Simulation summary

Crystal; Space group; Case; Method; Remark; Migration barrier [eV]
Nb; Im-3m; jump of one solute In atom into a neighboring Nb vacancy, 2.86 Å jump with fractional vector 0.5, 0.5, 0.5; r2SCAN; not checked against measurements; 0.85
iridium (Ir); Fm-3m, No. 225; migration of a substitutional Al impurity atom into a neighboring V_Ir, jump distance 2.72 Å, fractional displacement (0, 0.5, 0.5); PBEsol; not checked against measurements; 0.70